Simulation summary

We ran r2SCAN+rVV10 on the previously adsorbate-free (100) face of MgO loaded with 0.7 HCl per square nanometer (1.41 nm² supercell) (remark: from a provisional projection) and found that its mean ICOHP of the intact O–Mg back bonds before modification, for surface O bonded to 1 H of the added atoms is -1.44 eV and its mean ICOHP of the intact O–Mg back bonds after modification, for surface O bonded to 1 added H is -0.95 eV.